compound  symmetry  system  method  remark  ΔV$_{m}$ for basal-plane hops [Å^3]  Vineyard prefactor of the jump rate, basal-plane hop [THz]  magnitude of the imaginary frequency at the saddle point for basal-plane migration [THz]
Al3Ir  P63/mmc  interstitial Al  DFT (r2SCAN)  not checked against measurements; may depend on the cell's size; may not be converged with the cell's size; uses lower magnetic states in which it wasn't relaxed; the crystal distorts easily, so it may depend on the cell  -5.0  130  3.0